Calculated properties

Compound & Symmetry & Method & Energy of mixing from Ta2O5 and V2O5 in the C2/c structure [meV/atom] \\
\hline
TaVO5 & P-1 & r2SCAN meta-GGA & 21.26 \\